First-principles data

crystal, space group, system, theory, calculated Eg [eV]
TiAgSi₂, "P4/nmm, no. 129", -, r2SCAN, 0.00
Ir₂PtAl₃, "P4/mmm, no. 123", using the Co₂PtAl₃ cell parameters, HSE06, 0.00
InAl4PSb4, I-4, at 1.5 GPa, HSE06, 1.75
CuIn₄AlO₈, "F4̄3m, no. 216", -, PBEsol, 0.00
La6In2AlGe, F222, -, HSE06, 0.00
RbAu₂PSe₄, "I222, no. 23", -, optB88-vdW, 1.37
InGa₂AlP₄, "I4̄, no. 82", -, HSE06, 2.35
Mn₂RhN, "P6̄m2, no. 187", -, HSEsol, 0.00